Computed values

* LaSc5Ru4 [P4/mmm]: r2SCAN meta-GGA resistivity times mean free path along worst axis 30.5 ×10⁻¹⁶ Ω m²
* Ru4CuGa5 [No. 123]: r2SCAN meta-GGA resistivity times mean free path along worst axis 24.6 ×10⁻¹⁶ Ω m², spin polarisation of current 0.0 %
* Ti6ZnAl5 [Cmmm]: r2SCAN meta-GGA resistivity times mean free path along worst axis 26.7 ×10⁻¹⁶ Ω m²
* NaPb2MnBr8 [No. 10]: r2SCAN+U+rVV10 resistivity times mean free path along worst axis 377 ×10⁻¹⁶ Ω m², spin polarisation of current 84 %